First-principles data

rhombohedral Ni$_3$Sn$_2$As$_2$ (nickel tin arsenide) (space group No. 166) was studied in r²SCAN, where its density of states at the Fermi level with spin-orbit coupling equals 0.63 per eV per atom. monoclinic Y$_6$Bi$_2$As$_3$Te (space group No. 12) was studied in r²SCAN+rVV10, where its density of states at the Fermi level with spin-orbit coupling equals 0.21 per eV per atom. Within r²SCAN, Pd4SnSb (space group Pnma) is found to have a density of states at the Fermi level with spin-orbit coupling of 0.25 per eV per atom. monoclinic TiIrTe$_4$ (titanium iridium telluride) (space group No. 10) was studied in r²SCAN+rVV10, where its density of states at the Fermi level with spin-orbit coupling equals 0.48 per eV per atom. Within r²SCAN, tetragonal Ru$_2$HfSi (ruthenium hafnium silicide) (space group No. 123) is found to have a density of states at the Fermi level with spin-orbit coupling of 0.07 per eV per atom and an E$_{coh}$ with spin-orbit coupling of 6.50 eV/atom. Within r²SCAN, tetragonal Ca-Au-Ga compound CaAu$_4$Ga$_2$ (space group No. 139) is found to have a density of states at the Fermi level with spin-orbit coupling of 0.31 per eV per atom. Within r²SCAN, hexagonal Hf$_4$ZnC$_3$ (hafnium zinc carbide) (space group No. 194) is found to have a density of states at the Fermi level with spin-orbit coupling of 0.21 per eV per atom and an E$_{coh}$ with spin-orbit coupling of 6.92 eV/atom. monoclinic BaBi(CO$_3$)$_2$ (space group No. 15) was studied in r²SCAN, where its density of states at the Fermi level with spin-orbit coupling equals 0.02 per eV per atom.